Q: What does r2SCAN on r2SCAN+rVV10 geometries give for a surface O atom (bonded to Zr, and to Zr of the adsorbate; 0.3 Å above the adsorbate-free surface's top heavy atom) beside the adsorbed product of the step (O)2Zr(C5H5)(NMe2)* + H2O → (O)2Zr(C5H5)(OH)* + HNMe2 (earlier: ZrCp(NMe2)3 binds at O-H and loses NMe2 as HNMe2, then the grafted group loses NMe2 as HNMe2 to another O-H) on hydroxyl-covered monoclinic ZrO₂(-111) with a bridging OH density of 4.5 × 10¹⁴ cm⁻² (at a coverage of 0.75/nm²) (remark: the product may have lower forms)?
A: The ground-state q_Bader(O) is -1.22 e and the O Bader charge (core-hole state, incl. hole charge) is -0.76 e.

Q: What does r2SCAN on r2SCAN+rVV10 geometries give for a surface O atom (bonded to H, and to C of the adsorbate; accepting an H bond from O, donating an H bond to O; 1.2 Å above the adsorbate-free surface's top heavy atom) beside reacted MeCHO (turned into C2H5O2 (with OH from the slab, on Si)) on silanol-terminated SiO₂ (α-cristobalite, (101) face) with 4.9 single ≡Si–OH sites per nm² (at a coverage of 0.61/nm²) (remark: other products may be lower)?
A: The ground-state q_Bader(O) is -1.23 e and the O Bader charge (core-hole state, incl. hole charge) is -0.73 e.

Q: What does r2SCAN meta-GGA give for the Sn_Hf–F_O center in monoclinic hafnium(IV) oxide (q = +1, 3-fold coordinated O site, host O–Hf bond lengths 2.04–2.14 Å)?
A: The net Bader charge of one oxygen atom located 2.0 Å from the center of the defect, for the lower-valued of 2 kinds of site there is -1.34 e, the O QTAIM charge (single atom, 2.0 Å from the defect centre, higher-valued of 2 site types there) is -1.28 e, the Bader partial charge q on one oxygen atom lying 2.1 Å from the defect center is -1.29 e, the Bader partial charge q on one oxygen atom lying 2.4 Å from the defect center is -1.34 e, the Bader partial charge q on one hafnium atom lying 2.6 Å from the defect center is 2.65 e and the Bader partial charge q on one hafnium atom lying 2.7 Å from the defect center is 2.67 e.

Task: estimate the r2SCAN on r2SCAN+rVV10 geometries result for an O atom (in a molecule with no bond to the surface; bonded to C; accepting 2 H bonds from O) of intact adsorbed HCOOH on (0001)-oriented α-Al₂O₃ with its surface hydroxylated to 15.3 bridging OH per nm² (at a coverage of 0.73/nm²).
Answer: ground-state q_Bader(O) -1.23 e, O Bader charge (core-hole state, incl. hole charge) -0.68 e and Bader electron gain ΔN of the adsorbate in response to core ionization (overestimates the transferred charge) 0.10

Q: What does r2SCAN meta-GGA give for the point defect Ge_Mg in magnesium monoxide (Fm-3m) (in the q = 0 charge state)?
A: The average partial charge from Bader analysis of 6 oxygen atoms 2.2 Å away from the defect center is -1.60 e, the average partial charge from Bader analysis of 9 magnesium atoms 3.0 Å away from the defect center is 1.68 e, the average partial charge from Bader analysis of 3 magnesium atoms 4.2 Å away from the defect center is 1.67 e and the average partial charge from Bader analysis of 3 magnesium atoms 4.3 Å away from the defect center is 1.67 e.

Task: estimate the r2SCAN meta-GGA result for the Sn_In–N_O center in indium gallium zinc oxide (P2/m) (Ga and Zn arranged in rows, 0 charge state, on the O site bonded to 1 Ga at 1.94 Å and 3 In at 2.21–2.23 Å and the In site bonded to 6 O at 2.17–2.23 Å).
Answer: Bader partial charge q on one oxygen atom lying 3.4 Å from the defect center -1.31 e, average partial charge from Bader analysis of 2 indium atoms 3.5 Å away from the defect center 1.94 e, average partial charge from Bader analysis of 2 oxygen atoms 3.7 Å away from the defect center -1.30 e, average partial charge from Bader analysis of 2 indium atoms 4.2 Å away from the defect center 1.94 e and Bader partial charge q on one oxygen atom lying 4.8 Å from the defect center -1.30 e

Q: What does r2SCAN on r2SCAN+rVV10 geometries give for a surface O atom (bonded to H and Si, and to Mg of the adsorbate; donating an H bond to O; level with the adsorbate-free surface's top heavy atom) beside intact adsorbed MgCp2 on dimerized Si(100) (2×1) fully covered by OH/H pairs, one per dimer, with the OH groups in line along one side of the row (at a coverage of 0.85/nm²)?
A: The ground-state q_Bader(O) is -1.51 e and the O Bader charge (core-hole state, incl. hole charge) is -0.97 e.

Q: What does r2SCAN meta-GGA give for one oxygen atom introduced into the amorphous Ta₄N structure (in one cell, at the highest saddle of the easiest endless path, with nearby atoms Ta 2.02, Ta 2.05, Ta 2.08, Ta 2.09 Å away) (remark: a learned potential made the glass)?
A: The Bader atomic charge q(O) is -1.34 e, the est. partial vol. of O is 8.6 Å^3 and the largest single-atom displacement in the host matrix (species: Ta) is 0.24 Å.

Q: What does r2SCAN on r2SCAN+rVV10 geometries give for an O atom (bonded to C, and to Si of the surface) of intact adsorbed MeCHO on Si₃N₄ (amorphous, 4.3 NH₂ + 4.3 NH per nm²) (at a coverage of 0.86/nm²) (remark: one small patch, and a learned potential made the glass; the surface is metastable, as it has a lower form; at best metastable, as a reacted form is lower)?
A: The ground-state q_Bader(O) is -1.34 e, the O Bader charge (core-hole state, incl. hole charge) is -0.77 e and the Bader electron gain ΔN of the adsorbate in response to core ionization (overestimates the transferred charge) is 0.31.

Task: estimate the r2SCAN meta-GGA result for the Hᵢ–Al_Hf center in ordered Hf₀.₅Zr₀.₅O₂ (Pc) (polar orthorhombic phase, alternating Hf/Zr (001) layers, charge state -2).
Answer: Bader partial charge q on one oxygen atom lying 3.4 Å from the defect center -1.40 e, Bader partial charge q on one oxygen atom lying 3.6 Å from the defect center -1.34 e, Bader partial charge q on one hafnium atom lying 3.7 Å from the defect center 2.61 e, Bader partial charge q on one oxygen atom lying 3.8 Å from the defect center -1.32 e and Bader partial charge q on one oxygen atom lying 4.9 Å from the defect center -1.30 e